Simulation summary

Crystal & Functional & Remark & Result \\
\hline
S on Ge's site in free-standing monolayer GeS (puckered) & DFT-HSE06 & a charge is only barely stable & ground-state charge for electron chemical potential at midgap 0.00 e; upper limit of the stable charge-state range 2 e; minimum stable defect charge q$_{min}$ -2 e \\
Ga_W point defect in suspended monolayer 2H-WS$_2$ & rev-vdW-DF2 & - & ground-state charge for electron chemical potential at midgap 0.00 e \\
substitutional oxygen on the sulfur sublattice of a suspended 2H-MoS$_2$ monolayer at 2% compressive biaxial strain & DFT-HSE06 & - & ground-state charge for electron chemical potential at midgap 0.00 e; single stable charge state 0.00 e \\
O_S in free-standing monolayer 1T-HfS$_2$ & DFT-HSE06 & - & ground-state charge for electron chemical potential at midgap 0.00 e; single stable charge state 0.00 e \\
an adatom of Se on free-standing monolayer 1T-HfSe2 & dielectric-dependent range-separated hybrid r²SCAN & a charge is only barely stable & ground-state charge for electron chemical potential at midgap 0.00 e; upper limit of the stable charge-state range 2 e; minimum stable defect charge q$_{min}$ -2 e \\
S_Te point defect in suspended monolayer 2H-MoTe$_2$ & r²SCAN+rVV10 & - & ground-state charge for electron chemical potential at midgap 0.00 e \\
gold adatom on a single layer of SnO in vacuum, with no substrate & rev-vdW-DF2 & - & ground-state charge for electron chemical potential at midgap -1 e \\
Mo on Se's site beside a vacancy of Se across the layer in free-standing monolayer 2H-MoSe$_2$ & r²SCAN+rVV10 & - & ground-state charge for electron chemical potential at midgap 0.00 e \\